First-principles data

Q: What does DFT-PBEsol give for the (112̄0) surface of SnVO₂ (R3̄m, no. 166) (6.1 Å thick)?
A: The surface energy is 0.6 J/m2.

Q: What does WC give for Au₆Pd₃Mn₂ (C2/m, no. 12)?
A: The magnetic moment is 0.8 μB/atom.